crystal, functional, remark, "shortest interfacial I–Mo bond, adsorbate I to surface Mo [Å]", longest iodine-boron bond length in the adsorbate [Å], B-H bond length of the adsorbed species [Å]
BHI2 on Mo(110), rev-vdW-DF2, "some starts fell apart, so it may be short-lived", 2.82, 2.18, 1.19